Simulation summary

Within r2SCAN with half a core hole, an O atom (neighbours Zn at 2.02 Å (which has 4 O), In at 2.05 Å (5 O), In at 2.25 Å (5 O), In at 2.34 Å (6 O)) in non-crystalline InGaZnO4 (pristine, quenched model 5, 1 eV broadening, energies calibrated against the measured ZnO peak) (remark: not checked against measurements; a learned potential made the glass) is found to have an O K-edge absorption intensity at the top of peak 1 of 3 (as a cross section) of 1.17 Mb, a σ_peak (O K-edge, 2nd of 3 peaks) of 1.02 Mb and an O K-edge absorption cross section at the 3rd of 3 peaks of 0.55 Mb.